First-principles data

| formula | space group | functional | remark | formation energy per atom [eV per atom] |
|---|---|---|---|---|
| Pb7S5Se2 | P-1, #2 | r²SCAN | - | -0.68 |
| NaSi6 | Cmcm, #63 | r²SCAN | - | 0.04 |
| CaCrF5 | C2/c, #15 | GGA-PBEsol | - | -3.20 |
| NOSc2 | C2/c, #15 | SevenNet-l3i5 (machine-learned potential) | - | -2.53 |
| AlNb5PtW | Pmm2, #25 | r2SCAN+rVV10 | doubtful: it includes the strain energy of another functional's geometry | -0.27 |
| Ta2AgF12 | P-1 | SOGGA | doubtful: it includes the strain energy of another functional's geometry | -2.73 |
| C3HfNV2Zr | P2/m, #10 | r2SCAN+SOC | doubtful: it includes the strain energy of another functional's geometry | -1.00 |
| Pb6S2SeTe3 | C2, #5 | BEEF-vdW | doubtful: it includes the strain energy of another functional's geometry | -0.48 |
| HfTa5Mo6 | Immm | PET-MAD-S 1.6 (machine-learned potential) | - | -0.18 |
| Cd2S3Se2Zn3 | R3m, #160 | r²SCAN | - | -0.84 |
| B4Co2Ta | Immm, #71 | optB86b-vdW | doubtful: it includes the strain energy of another functional's geometry | -0.54 |
| B5CGa6Nb12 | P-31m, #162 | revTPSS | doubtful: it includes the strain energy of another functional's geometry | -0.57 |
| CdHg3S4 | P-43m | r2SCAN+D4 | doubtful: it includes the strain energy of another functional's geometry | -0.38 |
| Mo5NbTa2 | I4/mmm, #139 | HSE | doubtful: it includes the strain energy of another functional's geometry | -0.16 |
| Li2IrSi3 | P63/mmc | r2SCAN+SOC | doubtful: it includes the strain energy of another functional's geometry | -0.51 |
| OSnTi3 | Cmcm, #63 | rSCAN | doubtful: it includes the strain energy of another functional's geometry | -1.33 |
| U4B3C5 | Pmm2 | MS-B86bl | doubtful: it includes the strain energy of another functional's geometry | -0.30 |
| Se5TeY5 | C2/m, #12 | HSE | doubtful: it includes the strain energy of another functional's geometry | -1.98 |
| AlCu6 | R-3m, #166 | PET-MAD-S 1.6 (machine-learned potential) | - | -0.01 |
| BaRuO3 | Imma | r²SCAN | doubtful: it includes the strain energy of another functional's geometry | -2.05 |
| HfPd2Pt | I4/mmm, #139 | GGA-PBEsol | - | -0.89 |
| CaIrSn3 | I4mm, #107 | r²SCAN | - | -0.42 |
| MoPt2 | Immm, #71 | r²SCAN | - | -0.39 |
| Ge4Si7Sn | Cm, #8 | PET-OMat-S (machine-learned potential) | - | 0.07 |